First-principles data

We ran WC on Ti2MoNbSi4 (space group Pmm2, No. 25) and found that its average DOS within approximately ±0.2 eV of the Fermi level is 0.492 states/eV per atom.
When CoGe (space group F-43m, No. 216) is calculated with PBEsol, the formation energy from the elements is 0.54 eV/atom.
When Ge8SiC (space group Imm2, No. 44) is calculated with PBE, the mean atomic volume is 20.9 Å³ per atom.
When GaAl5N3P3 (space group Cm) (+0.5% biaxial strain in the (001) plane) is calculated with PBEsol (remark: doubtful), the orientationally averaged effective hole mass (harmonic average) is 0.423 m_0.